Computed values

Calculations on tetragonal ZrRhIn5 (space group P4/mmm) with DFT (r2SCAN) yield a field gradient Vzz (Zr) of -3.03 ×10²¹ V/m², a field gradient's asymmetry (Zr) of 0.00, a quadrupole coupling size (Zr) of 12.9 MHz, a highest NQR line (Zr) of 3.87 MHz, a field gradient Vzz (Rh) of 0.51 ×10²¹ V/m² and a field gradient's asymmetry (Rh) of 0.00.
With r2SCAN+rVV10, we obtain for KAuUSe3 (space group Cmcm) a volume of 26.8 Å³/atom.
Calculations on triclinic Ni3(SeO3)3·H2O (space group P-1) with hybrid DFT (HSE06) yield a theoretical least direct gap of 4.56 eV.
With DFT (r2SCAN), we obtain for orthorhombic HfZr2RhAu2Al3 (space group Amm2) a theoretical band gap with spin-orbit coupling of 0.00 eV.
Calculations on tetragonal Pd4CuAu3 (space group I4/mmm) with DFT (r2SCAN) yield a states at Fermi level with spin-orbit coupling of 0.53 per eV per atom.
With DFT (r2SCAN), we obtain for monoclinic Co4MnS8 (space group C2/m) a resistivity times mean free path along worst axis of 42.1 ×10⁻¹⁶ Ω m² and a spin polarisation of current of 58 %.
With r2SCAN+rVV10, we obtain for TlMo3Te3 (space group P63/m) a plasma frequency of 1.63 eV, a rms Fermi velocity of 7.45 ×10⁵ m/s, a resistivity times mean free path of 146 ×10⁻¹⁶ Ω m², a lowest plasma frequency of 0.23 eV, a highest plasma frequency of 2.80 eV and a resistivity times mean free path along best axis of 49.6 ×10⁻¹⁶ Ω m².
With r2SCAN+U+rVV10, we obtain for triclinic Li2CuPuCl8 (space group P-1) an energy of formation of -1.68 eV/atom.